r²SCAN+rVV10 run on single Zr atom on freestanding 1T-HfSe2 monolayer with two Se vacancies at nearest sites on opposite faces, at the top of the penetration barrier (remark: the spin state depends on the k-mesh) finished: site-projected moment of Zr (Hirshfeld scheme) = 1.68 μB, total magnetization = 2 μB
DFT-PBEsol run on a 3-atom Zn cluster on monolayer MoTe2, lowest form found, unreacted with the surface (remark: the same calculation in r2SCAN+rVV10 missed its lab check) finished: binding energy per atom relative to isolated adatoms (positive = bound) = 0.29 eV, ΔE for detaching one adatom to infinite separation on the surface = 0.60 eV, formation energy per metal atom (reference: bulk metal) = 1.09 eV, average energy per atom needed to remove all atoms of the cluster from the surface to vacuum as free atoms = 0.50 eV
r²SCAN+rVV10 with PBEsol's Born charges and ε∞ run on Ba/Zr co-doped SrTiO3 perovskite (1 Ba replacing Sr and 1 Zr replacing Ti per 8 f.u.), one quasi-random cell, stress-free, space group R3, pseudocubic axes a ≤ b ≤ c, single domain at 0 K and fixed strain (remark: this method missed its lab check; the cell is polar, so this may be a frozen ferroelectric's response; omits the quantum motion that keeps real SrTiO3 non-polar) finished: static relative permittivity εr (lowest principal value) = 62.8, middle principal value of the diagonalised static permittivity tensor = 104, maximum principal static relative permittivity = 104
DFT-r2SCAN run on Mn at the coincidence interface of Ir(111) with Ti(0001), most stable site, one solute atom per 1.02 nm², matched at 16:13 surface cells, rotated by 13.9°, Ti strained by 2.7% and 2.7% (remark: an idealized interface, with no sites tried inside the Ti; the interface's composition is only metastable; a lower structure may exist) finished: smallest Mn-Ir spacing around the Mn solute = 2.66 Å, Bader charge of solute Mn = 0.99 e, Hirshfeld-projected local moment on the Mn impurity atom = 3.45 μB, volume of the Voronoi polyhedron around the Mn solute = 14.0 Å³